Computed values

We ran transition-state theory on HSE06-D3(BJ)//r²SCAN+rVV10 on the reaction BuNH2 → C4H10N* + H* (by N-H scission, opening one of the surface's Si-O bonds; BuNH2 = butylamine) on amorphous SiO2 with 4.1 OH per nm² (1.45 nm² cell, gas at 10 Pa) (remark: r2SCAN+rVV10 missed its lab check on sticking probabilities; one patch of a glass that a learned potential made; the product can fall back, so it assumes a further step that takes 1 s; the slab has a lower form; with estimated vibrations) and found that its log10 of the site-normalized net reaction rate in s⁻¹ at 150 °C, with competing channels neglected is -8.8, its log10 of the site-normalized net reaction rate in s⁻¹ at 250 °C, with competing channels neglected is -8.7, its log10 of the site-normalized net reaction rate in s⁻¹ at 350 °C, with competing channels neglected is -9.6 and its log10 of the site-normalized net reaction rate in s⁻¹ at 450 °C, with competing channels neglected is -10.3.

We ran transition-state theory on rev-vdW-DF2//r²SCAN+rVV10 on the reaction BuNH2 → C4H10N* + H* (by N-H scission; BuNH2 = butylamine) on clean ruthenium (0001) surface (1.01 nm² cell, gas at 10 Pa) (remark: this method missed its lab check on sticking probabilities; assumes that the H is carried off; with estimated vibrations) and found that its log10 of the site-normalized net reaction rate in s⁻¹ at 150 °C, with competing channels neglected is 0.3, its log10 of the site-normalized net reaction rate in s⁻¹ at 250 °C, with competing channels neglected is 2.6, its log10 of the site-normalized net reaction rate in s⁻¹ at 350 °C, with competing channels neglected is 2.9 and its log10 of the site-normalized net reaction rate in s⁻¹ at 450 °C, with competing channels neglected is 2.5.

When the reaction [C4H10O3P]H* + Hf(OtBu)4 → [C4H10O3P]Hf(OtBu)3* + tBuOH (Hf(OtBu)4 = tetrakis(tert-butoxo)hafnium) at a full inhibitor layer of butylphosphonic acid (bound by BuPO3H2 + OH* → PC4H10O3* + H2O; 3.3 per nm²) on amorphous HfO2 with 6.7 OH per nm² (1.19 nm² cell, gas at 10 Pa) is calculated with transition-state theory on optB88-vdW//r²SCAN+rVV10 (remark: not checked against measurements; crowded by its periodic images; one patch of a glass that a learned potential made; with estimated vibrations), the log10 of the site-normalized net reaction rate in s⁻¹ at 150 °C, with competing channels neglected is -7.9, the log10 of the site-normalized net reaction rate in s⁻¹ at 250 °C, with competing channels neglected is -7.7 and the log10 of the site-normalized net reaction rate in s⁻¹ at 350 °C, with competing channels neglected is -7.5.

When the reaction [C6H6N]* + MoCl5 → Cl* + [C6H6N]MoCl4 at a full inhibitor layer of aniline (bound by aniline + OH* → C6H6N* + H2O; 4.5 per nm²), less one molecule per cell, on amorphous Al2O3 film surface with an areal OH density of 7.2/nm² (1.11 nm² cell, gas at 10 Pa) is calculated with transition-state theory on rev-vdW-DF2//r²SCAN+rVV10 (remark: not checked against measurements; from a constrained structure, not a true saddle; one patch of a glass that a learned potential made; the slab has a lower form; with estimated vibrations), the log10 of the site-normalized net reaction rate in s⁻¹ at 250 °C, with competing channels neglected is -2.6, the log10 of the site-normalized net reaction rate in s⁻¹ at 400 °C, with competing channels neglected is -2.6 and the log10 of the site-normalized net reaction rate in s⁻¹ at 550 °C, with competing channels neglected is -2.5.

We ran transition-state theory on rev-vdW-DF2//r²SCAN+rVV10 on the reaction Mo(NtBu)2(NMe2)2 → Mo(NtBu)(NMe2)2* + NtBu* (Mo(NtBu)2(NMe2)2 = bis(tert-butylimido)bis(dimethylamido)molybdenum) at a full inhibitor layer of (dimethylamino)trimethylsilane (bound by SiMe3(NMe2) → SiC5H14N* + ½ H2; 2.0 per nm²) on bare W(110) (1.48 nm² cell, gas at 10 Pa) (remark: not checked against measurements; from a constrained structure, not a true saddle; its electronic state is in doubt; the final products' energy is unknown; the inhibitors move aside, over an unknown barrier; with estimated vibrations) and found that its log10 of the site-normalized net reaction rate in s⁻¹ at 150 °C, with competing channels neglected is -69.7, its log10 of the site-normalized net reaction rate in s⁻¹ at 250 °C, with competing channels neglected is -57.7 and its log10 of the site-normalized net reaction rate in s⁻¹ at 350 °C, with competing channels neglected is -49.5.

When the reaction N-H* + MoO2Cl2 → N-MoO2Cl* + HCl at a full inhibitor layer of CF3C2H4SH (bound by CF3C2H4SH + NH2* → C3H4SF3* + NH3; 3.4 per nm²) on NH2/NH-terminated amorphous Si3N4 (4.3 NH2/nm², 4.3 NH/nm²) (1.16 nm² cell, gas at 10 Pa) is calculated with transition-state theory on ωB97M-V//r²SCAN+rVV10 (remark: not checked against measurements; an unconfirmed saddle; its edge-sharing tetrahedra may be unusually reactive; one patch of a glass that a learned potential made; the separated products may be too high; the slab has a lower form; with estimated vibrations), the log10 of the site-normalized net reaction rate in s⁻¹ at 250 °C, with competing channels neglected is -10.7, the log10 of the site-normalized net reaction rate in s⁻¹ at 400 °C, with competing channels neglected is -8.3 and the log10 of the site-normalized net reaction rate in s⁻¹ at 550 °C, with competing channels neglected is -6.8.

We ran transition-state theory on rev-vdW-DF2//r²SCAN+rVV10 on the reaction [C5HF6O2]* + MoO2Cl2 → Cl* + [C5HF6O2]MoO2Cl* at a full inhibitor layer of hexafluoroacetylacetone (enol) (bound by Hhfac → C5HO2F6* + ½ H2; 2.6 per nm²) on clean molybdenum (110) surface (1.54 nm² cell, gas at 10 Pa) (remark: not checked against measurements; no saddle was found; the product can fall back, so it assumes a further step that takes 1 s; the products lie above the transition state; with estimated vibrations) and found that its log10 of the site-normalized net reaction rate in s⁻¹ at 250 °C, with competing channels neglected is -23.2, its log10 of the site-normalized net reaction rate in s⁻¹ at 400 °C, with competing channels neglected is -21.2 and its log10 of the site-normalized net reaction rate in s⁻¹ at 550 °C, with competing channels neglected is -19.9.